Computed values

[PET-OMat-S (machine-learned potential)] Heusler MnCo₂Ge, pressure: 10 GPa (remark: without LO-TO splitting): highest Γ-point phonon frequency = 288 1/cm
[r2SCAN] HfGeN₂O (space group I4mm), in the unit cell of HfZrN₂O: D(E) averaged from about 0.2 eV below to about 0.2 eV above EF = 0.059 states/eV per atom
[PET-OMat-S (machine-learned potential)] Mg₂Zn₅Se₇ (space group R3m): lowest optical-branch frequency at the BZ center (negative for an imaginary mode) = 25.82 1/cm, average lattice thermal conductivity at room temperature = 9.296 W/m·K, κL (⊥ c, 300 K) = 10.17 W/m·K, c-axis phonon thermal conductivity κph at room temperature = 7.544 W/m·K, mean κ_lat of the monoisotopic crystal at room temperature = 9.729 W/m·K
[HSE06] ZrGaAl2 (space group I4/mmm): elastic stiffness coefficient c13 = 41.71 GPa, elastic stiffness coefficient c33 = 219.9 GPa, elastic stiffness coefficient c44 = 92.25 GPa, Poisson's ratio from the Hill-averaged bulk and shear moduli = 0.182, longitudinal wave velocity of the polycrystalline aggregate = 6.690 km/s, polycrystalline transverse sound velocity = 4.172 km/s